{"formula": "SrCO3", "sg": "Imm2", "case": "Si substituting for C, 1 in 8", "xc": "MS0", "remark": "doubtful: it includes the strain energy of another functional's geometry", "ΔE_sub [eV]": -1.61}
{"formula": "LaAlGeO5", "sg": "C2/c", "case": "neutral La vacancy, 32-atom cell", "xc": "DFT-HSE06", "calculated width of the largest electronic gap close to EF [eV]": 3.364, "calculated HOMO-LUMO gap [eV]": 2.027, "total spin magnetic moment of the cell [μ_B]": 3, "max. atomic spin moment ms [μ_B]": 0.756}
{"formula": "Pt2Co3Cu3", "sg": "C222", "xc": "PBEsol+DMFT", "largest screened d-shell local moment in the paramagnetic phase [μ_B]": 1.430, "largest equal-time local magnetic moment of any d shell [μ_B]": 1.806, "m*/m_band": 3.159}
{"formula": "ScSeCl", "sg": "Pmmn", "case": "sheet, 1 layer", "xc": "DFT-r2SCAN", "remark": "doubtful: it includes the strain energy of another functional's geometry", "enthalpy of formation [eV/atom]": -2.17}
{"formula": "cubic ordered In0.125Ga0.75Al0.125N", "sg": "F-43m", "case": "neutral Ga vacancy, supercell of 32 atoms", "xc": "MGGAC", "total spin magnetic moment of the cell [μ_B]": 2.996, "max. atomic spin moment ms [μ_B]": 0.514}
{"formula": "CsCl-type RhGa(110) surface", "case": "8.5 Å thick film", "xc": "DFT-r2SCAN", "average nearest-neighbor distance [Å]": 2.548, "height difference between the highest and lowest nuclei in the film [Å]": 6.628, "closest atom–atom distance [Å]": 2.505}
{"formula": "monoclinic V4Co5Pd", "sg": "Cm", "xc": "PET-OMat-S (machine-learned potential)", "mean atomic volume [Å³/atom]": 12.0}
{"formula": "tetragonal germanium disulfide", "sg": "I-42d", "case": "Cu replacing Ge, 1 in every 10 substituted", "xc": "DFT-PBEsol", "ΔE_sub [eV]": 2.84}